DFT results

Task: estimate the r2SCAN result for Al4 La1 Na1 Si4 in P3̄m1, trigonal.
Answer: density 2.93 g/cm³, energy above competing phases 13 meV/atom, cohesive energy 4.07 eV/atom and states at Fermi level 0.18 per eV per atom

Experimentally, MgS (Fm-3m) has a density of 2.68 g/cm³ (pycnometry) and a cohesive energy of 739 kJ/mol (heats of formation).
Q: What does r2SCAN+rVV10 give for B4 MgS?
A: The density is 2.08 g/cm³, the energy above competing phases is 49 meV/atom and the cohesive energy is 4.10 eV/atom.

Q: What does r2SCAN give for DyNiCuSi2 in I-4m2?
A: The density is 7.52 g/cm³, the energy above competing phases is 5 meV/atom and the states at Fermi level is 0.36 per eV per atom.

Measurements on HfTe5 (Cmcm) find a density of 6.806 g/cm³ (298 K, pycnometry).
Task: estimate the vdW-DF3-opt2 result for HfTe5 in P21/m.
Answer: density 6.20 g/cm³, energy above competing phases 33 meV/atom and states at Fermi level 0.10 per eV per atom

Task: estimate the r2SCAN result for Hf1 O4 Pt1 in P2/c, monoclinic.
Answer: density 10.43 g/cm³, energy above competing phases 89 meV/atom and cohesive energy 6.03 eV/atom

Q: What does r2SCAN give for K3Na2AlGe2S8 in C2?
A: The density is 2.24 g/cm³, the energy above competing phases is 42 meV/atom and the cohesive energy is 3.61 eV/atom.

Task: estimate the r2SCAN result for Cd1 Ga1 Ge1 In1 N4 in Pc, monoclinic.
Answer: density 6.69 g/cm³, energy above competing phases 16 meV/atom and cohesive energy 3.89 eV/atom

Task: estimate the r2SCAN result for Co2 Mo1 Zr2 in Immm, orthorhombic.
Answer: density 8.03 g/cm³, energy above competing phases 169 meV/atom, cohesive energy 5.38 eV/atom and states at Fermi level 1.17 per eV per atom

Task: estimate the r2SCAN result for ZnCoSe2 in P-4m2.
Answer: density 5.33 g/cm³, energy above competing phases 5 meV/atom and cohesive energy 3.39 eV/atom

Q: What does r2SCAN give for Ge3 Si1 Ti2 in Pmma, orthorhombic?
A: The density is 6.06 g/cm³, the energy above competing phases is 52 meV/atom, the cohesive energy is 4.70 eV/atom and the states at Fermi level is 0.24 per eV per atom.

Q: What does r2SCAN give for N2 Ti3 Zn1 in P6₃/mmc, hexagonal?
A: The density is 5.53 g/cm³, the energy above competing phases is 43 meV/atom, the cohesive energy is 5.58 eV/atom and the states at Fermi level is 0.38 per eV per atom.

Q: What does r2SCAN give for As1 Mn1 O6 Y1 in P312, trigonal?
A: The density is 5.18 g/cm³ and the cohesive energy is 5.42 eV/atom.

Q: What does r2SCAN give for Ba1 La4 O13 Si3 in P3̄, trigonal?
A: The density is 5.38 g/cm³, the energy above competing phases is -25 meV/atom and the cohesive energy is 6.82 eV/atom.

Experiment gives MnSe (Fm-3m) a density of 5.59 g/cm³ and a cohesive energy of 680 kJ/mol, or 3.52 eV per atom (heats of formation).
Task: estimate the r2SCAN result for MnSe in P63/mmc.
Answer: density 5.60 g/cm³, energy above competing phases 27 meV/atom and cohesive energy 3.79 eV/atom

Task: estimate the r2SCAN+D4 result for Bi2 Te3 Y2 in R3̄m, rhombohedral.
Answer: density 6.54 g/cm³, energy above competing phases 70 meV/atom and states at Fermi level 0.234 per eV per atom

Q: What does r2SCAN+U give for CuTiO3 in Cc?
A: The density is 5.16 g/cm³ and the energy above competing phases is 77 meV/atom.